crystal; symmetry; method; result
NpB2O6; C2; r2SCAN+rVV10 shifted to the HSE06 gap; "refractive index n for 589 nm light polarised at 50° to the c axis 1.72; index of refraction along b at a wavelength of 589 nm 1.78; index of refraction at 32° to the a-axis for a wavelength of 589 nm 1.83"
Zr2Rh5Ge; Pbam; r²SCAN; "nearest-neighbour bond length d(Rh–Ge) 2.56 Å; nearest-neighbour bond length d(Zr–Rh) 2.71 Å"
Sc4Ni3Cu; P4/mmm; r²SCAN; "abs. cross section per particle volume (small sphere in water, 400–700 nm) 22 μm²/μm³; abs. cross section per particle volume (small sphere in water, 700–1350 nm) 8.7 μm²/μm³"
La2Fe3Al9; C2/c; r²SCAN; "nearest-neighbour bond length d(Fe–Al) 2.58 Å; dNN(Al–Al) 2.60 Å; nearest-neighbour bond length d(La–Al) 3.10 Å"